## missing oxygen atom in a low-density amorphous InGaZnO4 network of 4.75 g/cm³, mean over 4 sites with 1 In + 1 Ga + 1 Zn around the O site, Fermi level at the conduction band minimum, against ½O2
HSE results
remark: a learned potential made the glass; not checked against measurements
formation energy of the defect in the 0 charge state: 3.41 eV

## an isolated pair of neutral Zn and Hg atoms, lowest electronic state found, relative to the separate atoms
scalar-relativistic ωB97M-V results
remark: not checked against measurements
interatomic potential at 0.8 Å: 504.7 eV
interatomic potential at 0.9 Å: 312.6 eV
interatomic potential at 1 Å: 199.1 eV
interatomic potential at 1.1 Å: 128.8 eV
interatomic potential at 1.2 Å: 83.05 eV
interatomic potential at 1.3 Å: 54.01 eV

## gallium monoarsenide, Ir-on-Ga substitution (IrGa)
HSE results
nearest-neighbour Ir–As distance, charge state -1: 2.37 Å
Δr(Ir) from the lattice site, q = -1: 0.19 Å

## C in Fd-3m, Al on C's site next to O on C's site, charge +1
r²SCAN results
remark: such values missed their lab check
initial-state contribution to the C 1s XPS binding-energy shift from the pristine crystal, averaged over 3 atoms 2.0 Å from the defect centre: 3.20 eV
initial-state contribution to the C 1s XPS binding-energy shift from the pristine crystal, averaged over 3 atoms 2.2 Å from the defect centre: -1.56 eV
initial-state contribution to the C 1s XPS binding-energy shift from the pristine crystal, averaged over 5 atoms 2.6 Å from the defect centre: 1.23 eV
initial-state contribution to the C 1s XPS binding-energy shift from the pristine crystal, averaged over 3 atoms 3.1 Å from the defect centre: 1.23 eV

## the bcc Mo(110) / 4 atomic planes of hcp Ti(0001) / hcp Ru(0001) junction, listed from the bottom up, matched at 11:10:12 surface cells, strained by up to 3.6%, each crystal's close-packed rows turned from the last one's by 0° then 28°
GGA-PBEsol results
remark: the same calculation in r2SCAN missed its lab check; an idealized interface
work of adhesion (between the lower Mo and the Ti): 5.06 J/m²
work of adhesion Wad at the Ti/upper Ru interface: 5.37 J m⁻²

## third transition state in the aqueous cleavage of the Y-O bond of Y(OH)2(H2O)-OSi(OH)3 (a cluster model of a silicate of Y) by HF, 3 further explicit waters, etchant at 1 mol/L, a path on which the metal first binds the new group; at this point: Y-O breaks
ωB97M-V/SMD//B3LYP-D4 results
Y(central)–O(leaving) Wiberg index: 0.09
charge of the central Y in Knizia's intrinsic atomic orbital scheme: 1.57 e
q_IAO(leaving O): -0.93 e

## clean Ru(0001) + 4.0 Cl/nm², recoil ejection of Cl from the surface, PKA: outermost Cl with 3 Cl–Ru bonds to the surface, direction: outward normal, cell: 0.76 nm², temperature: 0 K
r²SCAN molecular dynamics results
remark: this method missed its lab check on differences between elements' cohesive energies; from the kinematics of one elastic head-on hit from behind, so not a sputtering threshold
kinematic minimum of the He ion energy for producing the threshold recoil: 10.8 eV
kinematic minimum of the Ne ion energy for producing the threshold recoil: 4.28 eV
kinematic minimum of the Ar ion energy for producing the threshold recoil: 3.97 eV
kinematic minimum of the Kr ion energy for producing the threshold recoil: 4.73 eV
kinematic minimum of the Xe ion energy for producing the threshold recoil: 5.91 eV
minimum electron kinetic energy needed to reach the recoil threshold: 60.4 keV

## gaseous SiHBrI, name: bromoiodosilyl radical
ωB97M-V//ωB97X-D3(BJ) results
change in cation energy upon geometry optimization from the neutral structure: -0.97 eV
negative-ion energy change on relaxing from the neutral's geometry: -0.90 eV

## InP(100)-(2×2), ending in P dimers with one H each
r²SCAN+rVV10 results
remark: a thin slab's edges, which may be those of its other face
energy of the top of the valence band relative to the vacuum level: -4.93 eV
conduction band minimum relative to the vacuum level: -3.90 eV

## m-ZrO2(-111) fluorinated to 18.0 F per nm², reaction ZrCl* + F* + SiCl4(g) → ZrCl2* + SiFCl3(g) at a top Zr atom (originally bonded to already come out onto the surface, 6.4 Å from its site, and has 6 F), with surface reconstruction, 1.33 nm² surface cell
ωB97M-V//r²SCAN+rVV10 results
remark: not checked against measurements; the surface has many rebuilt forms, and lower ones may exist; the surface is metastable, as it has a lower form
energy of reaction for ligand uptake: -0.26 eV

## aqueous-phase [Si(C3H2O4)(C3H3O4)(OH)(H2O)2], octahedral, singlet, ligand bound by 3 carboxyl O, protonated at carboxyl O; ligand, in any protonation state: malonate
ωB97M-V/SMD//B3LYP-D4 with 12 explicit outer waters results
total charge on the outer waters from IAO population analysis: 0.22 e

## a Si vacancy near the interface of SiO2 on the polar faces of 4H-SiC, 3.2 Å into the 4H-SiC from interface 1, the Si face, (0001), of 4H-SiC against SiO2, at a site bonded to 4 C, Fermi level at the VBM of 4H-SiC, against Si
r²SCAN results
remark: one site in one model; the defect moves or rebonds away from this site; not checked against measurements
formation energy, charge state +2: 5.19 eV
formation energy, charge state +1: 5.97 eV
formation energy, charge state 0: 7.58 eV

## gaseous La(iPrCp)2⁻, singlet, anion of: bis(isopropylcyclopentadienyl)lanthanum
B2GP-PLYP-D3(BJ)//ωB97X-D3(BJ) results
remark: a ground state's spin is unsure
S–T gap E_triplet − E_singlet (without ZPVE): 0.06 eV

## CHNH2 adsorbed on Ir(111)
rev-vdW-DF2 results
remark: this method missed its lab check
formation energy relative to CH4(g), NH3(g) and H2(g): 0.21 eV

## bare Mo(110) versus amorphous Si3N4 with surface densities of 4.3 nm⁻² NH2 and 4.3 nm⁻² NH, initial uptake of Mo(CO)6 after the inhibitor butanal (100 Pa; a layer with a one-molecule gap in each cell wherever it stays), 10 Pa precursor partial pressure
transition-state theory on rev-vdW-DF2//r²SCAN+rVV10 (no better than guessing on published processes) results
remark: this method missed its lab check on sticking probabilities; first steps on ideal surfaces, not a film's selectivity; one patch of a glass that a learned potential made; the slab has a lower form; this approach missed its lab check on selectivity
lg of the substrate-to-substrate uptake rate ratio, Mo(110) divided by Si3N4, T = 150 °C: -13.4
lg of the substrate-to-substrate uptake rate ratio, Mo(110) divided by Si3N4, T = 250 °C: -11.4
lg of the substrate-to-substrate uptake rate ratio, Mo(110) divided by Si3N4, T = 350 °C: -10.1

## conversion of MoO(NH2)(OH)* and H* to MoO(NH2)* and H2O* on the mixed Mo–N termination of β-Mo2N(001)
rev-vdW-DF2 results
remark: the saddle is only one stage's, and another may be higher; a much lower path may exist; DFT didn't follow the whole path
dTS(Mo-O), breaking bond: 2.14 Å
O-H bond length in the transition state (forming bond): 1.39 Å
transition-state imaginary-mode wavenumber with immobile slab atoms, sign dropped: 805 cm^-1
net charge on the adsorbate at the saddle point (Bader partitioning): -0.40 e
ZPE correction to Ea,fwd: 0.05 eV

## unpassivated, adsorbate-free Si(001) surface, 2×1, reaction Si2Cl6(g) → Si2Cl5* + Cl* (dissociative adsorption; the two halves go to the two atoms of one dimer) at whichever two nearby dimer atoms give the lowest path (bare Si and bare Si), A = 2.36 nm² per surface cell
transition-state theory on rev-vdW-DF2//r²SCAN+rVV10 results
remark: r2SCAN+rVV10 missed its lab check on barriers; a lower path may exist
base-10 logarithm of the per-site rate (s⁻¹, per free site) of barrier crossing from the gas at 1 Torr and 400 °C: 1.3
base-10 logarithm of the per-site rate (s⁻¹, per free site) of barrier crossing from the gas at 1 Torr and 600 °C: 1.2
base-10 logarithm of the per-site rate (s⁻¹, per free site) of barrier crossing from the gas at 1 Torr and 800 °C: 1.1
base-10 logarithm of the per-site rate (s⁻¹, per free site) of barrier crossing from the gas at 1 Torr and 1000 °C: 1.1
log10 of the rate coefficient in s⁻¹ for crossing the barrier out of the adsorbed state at 400 °C: 9.3
log10 of the rate coefficient in s⁻¹ for crossing the barrier out of the adsorbed state at 600 °C: 10.0

## gas-phase reaction Ga(OEt)3 + NH3 → Ga(NH2)(OEt)2 + EtOH
ωB97M(2)//PBE0-D3(BJ) results
remark: not checked against measurements
reaction enthalpy at 298 K: 20.2 kJ/mol

## Mg on Ta's site in amorphous Ru50Ta50, mean over sites
RPBE on r²SCAN geometries results
remark: not checked against measurements; a learned potential made the glass; only 2 sites gave a value; sites were chosen for an easy hop of the host's atom
E_bind to an adjacent Ta vacancy (> 0 for attraction): 0.10 eV
vacancy-mediated migration barrier into an adjacent Ta vacancy: 0.21 eV

## reactant complex of the gas-phase reaction Hf(N(CH3)2)3Cp + SiH3OH → Hf(N(CH3)2)3(OSiH3) + CpH, singlet; second reactant: a molecular model of a lone silanol, in its smallest model; surface modeled: silica
ωB97X-D3(BJ) results
d(H–C) for the bond formed by the reaction: 3.21 Å
Mayer bond order of the H–C bond formed in the reaction: 0.00

## baddeleyite-type hafnium(IV) oxide, Na-on-Hf substitution (NaHf), spin-polarized, total moment 1 μB at charge state -2 and 0 μB at charge state -3
HSE06 + one-dimensional multiphonon theory results
remark: one charge is never the lowest (negative U); the host also self-traps holes; from an extrapolated curve; other routes probably dominate; such values missed their lab check badly, and real capture can be far faster
direct multiphonon hole capture cross-section at 300 K, charge state -3: 4e-15 cm²
direct multiphonon hole capture cross-section at 150 K, charge state -3: 9e-15 cm²
direct multiphonon hole capture cross-section at 450 K, charge state -3: 2.3e-15 cm²
direct multiphonon rate coefficient for hole capture at T = 300 K into the defect with initial charge q = -3: 2.6e-08 cm³/s
apparent activation energy Eσ for hole capture at charge -3, from the cross-section near 300 K: -0.03 eV

## gas-phase dissociation NBr⁻ (in loosely held pieces) → N + Br⁻
ωB97M-V//ωB97X-D3(BJ) results
remark: not checked against measurements
energy of dissociation at 0 K: 0.13 eV

## aqueous half-reaction [MoOCl2(H2O)3] + H⁺ + e⁻ ⇌ [MoCl2(OH)(H2O)3]
ωB97M-V/SMD//B3LYP-D4 with no outer waters results
remark: this method missed its lab check; the method's mean absolute error on like measurements is 0.49 V
standard electrode potential relative to the standard hydrogen electrode (SHE): 0.03 V

## tetragonal TiTaN2 in I41/amd, Co-on-N substitution (CoN), alloy with ordered site occupancies
optB86b-vdW on r²SCAN geometries results
remark: not checked against measurements
heat of solution of cobalt (references: bulk Co, N2): 4.66 eV